First-principles data

scalar-relativistic PBE0 run on free pair of neutral boron and silicon atoms, lowest electronic state found, relative to the separate atoms (remark: not checked against measurements) finished: interaction energy at a separation of 0.7 Å = 78.25 eV, interaction energy at a separation of 0.8 Å = 51.15 eV, interaction energy at a separation of 0.9 Å = 34.32 eV, interaction energy at a separation of 1 Å = 22.82 eV, interaction energy at a separation of 1.1 Å = 14.58 eV, interaction energy at a separation of 1.2 Å = 8.722 eV
CCSD(T)//PBE0-D3(BJ) run on gas-phase reaction MoO2(NMe2)2 → MoO2H(NMe2) + MeN=CH2 (remark: not checked against measurements) finished: ΔrH(298 K) = 162.9 kJ mol⁻¹
PBE0-D3(BJ)//ωB97X-D3(BJ) run on gas-phase oxidative-addition reaction [Ir(acac)(CO)2] + HCl → [IrH(acac)Cl(CO)2], acac: acetylacetonate (remark: the same calculation in ωB97M-V missed its lab check on transition metals' reaction enthalpies) finished: reaction enthalpy ΔH_r (298 K) = -38.5 kJ mol⁻¹
PBEsol on HSE06 geometries run on ZnGaInO4 (P2/m), defect pair of an aluminum-on-zinc substitution and an indium monovacancy, Ga and Zn ordered in rows, charge -1, spin 1/2, on the In site with 6 O at a mean 2.19 Å, about Cs symmetry, nucleus: In with 6 O at 2.10 to 2.28 Å, 2.22 Å from the atom with the most spin, mean of 2 alike (remark: the isotropic part lacks core polarization) finished: Fermi contact hyperfine parameter a of ¹¹⁵In = -85.6 MHz, axial hyperfine parameter b for indium-115 (with A∥ = a + 2b) = -1.71 MHz
r2SCAN-D4//ωB97X-D3(BJ) run on gaseous Rh(acac)2, name: bis(acetylacetonato)rhodium (remark: not checked against measurements; a ground state's spin is unsure) finished: adiabatic ionization energy (AIE) = 7.10 eV
DFT-PBEsol run on monoclinic ZrO2 (P21/c), magnesium-on-zirconium substitution, charge -2 finished: nearest-neighbor Mg–O distance = 2.03 Å, radial force constant of the shortest Mg–O pair = 3.0 eV/Å², Mg–O distance to the 2nd nearest O atom = 2.09 Å, k_stretch(Mg–O) for the 2nd closest O atom to Mg = 1.4 eV/Å², 3rd shortest Mg–O interatomic distance = 2.15 Å, k_stretch(Mg–O) for the 3rd nearest O = 0.6 eV/Å²
DFT-PBEsol run on Ru3LuB2 (P6/mmm) (remark: not checked against measurements; the lattice has imaginary phonons at 295 K in one or more functionals) finished: A_FS (sum of spin-up and spin-down) = 27.3 Å⁻², ⟨v_F⟩ = 4.69 ×10⁵ m/s, g(E_F), electronic density of states per atom at the Fermi level = 0.553 states/(eV atom)
RPBE//rev-vdW-DF2 run on elementary step MoO2Br* + * → MoO2* + Br* on tetragonal MoSi2(112) with Si termination (remark: the surface itself rearranges) finished: activation barrier relative to the adsorbed reactant = 0.19 eV